{"formula": "TaN", "sg": "Fm-3m", "xc": "r2SCAN meta-GGA", "Fermi-level density of states D(EF) of the bulk crystal [states/(eV atom)]": 0.388}